Calculated properties

mBEEF predicts that orthorhombic Al3Au4 (Fmmm, orthorhombic) has a density of states within about 0.4 eV of the Fermi energy of 0.180 states/eV per atom.
HSEsol predicts that a neutral missing Cu atom in rhombohedral CuAuRh2Mg4 (R-3m, rhombohedral) (supercell size: 32 atoms) has a density of states within about 0.4 eV of the Fermi energy of 0.307 states/eV per atom.
HISS gives La incorporated on the Sr sublattice in rhombohedral AlZnSrBa (R3m, rhombohedral) (1/7 substitution) a density of states within about 0.4 eV of the Fermi energy of 0.752 states/eV per atom.
HSE12s predicts that a neutral Ga-on-Ca antisite in CaPt2Ga2 (P4/nmm) (30-atom cell) has a density of states within about 0.4 eV of the Fermi energy of 0.315 states/eV per atom.